Calculated properties

Compound & Symmetry & Case & Theory & Remark & Result \\
\hline
amorphous In-Zn oxide (In:Zn = 1:5) & - & O atom (bonded to 4 Zn; 3.27 Å from the defect) (the lower in coupling of 2 such) at an O vacancy (charge +2; the missing O was bonded to 4 Zn; nearest metals Zn at 1.9 Å, Zn at 2.3 Å, Zn at 2.3 Å, Zn at 2.6 Å and Zn at 3.1 Å) & DFT (r2SCAN) & such values missed their lab check; a learned potential made the glass & NQCC C_Q for ¹⁷O -1.90 MHz; asymmetry η$_Q$ of the quadrupole coupling tensor 0.68 \\
amorphous indium-zinc oxide (1:3 In:Zn) & - & O atom (bonded to 1 In and 3 Zn; 4.00 Å from the defect) at an O vacancy (charge 0; the missing O was bonded to 2 In and 1 Zn; nearest metals Zn at 1.6 Å, In at 1.9 Å, In at 2.3 Å, Zn at 2.7 Å and Zn at 3.1 Å) & DFT (r2SCAN) & such values missed their lab check; a learned potential made the glass; it may ionize in a larger cell & NQCC C_Q for ¹⁷O 3.09 MHz; asymmetry η$_Q$ of the quadrupole coupling tensor 0.55 \\
diamond cubic Si & Fd-3m & C on Si's site next to S on Si's site, charge +1, spin 1/2, about C3v symmetry, nucleus: S with 3 Si at 2.30 to 2.31 Å, part of the defect, 3.21 Å from the atom with the most spin & DD-PBE0 on HSE06 geometries & sensitive to the k-mesh & ³³S nuclear quadrupole coupling constant 23.6 MHz; ∫(ρ↑ − ρ↓) dV over the atom's Voronoi cell 0.016 electrons \\
cubic Rh & Fm-3m & close-packed A-step edge (square microfacet) on the (111) face, one atomic layer in height, derived from (335) without reconstruction, steps separated by terraces of width 8.5 Å & DFT-PBEsol & the same calculation in r2SCAN+rVV10 missed its lab check & step energy per repeat unit along the edge 562 meV; formation energy per unit length of step edge 210.4 meV/Å \\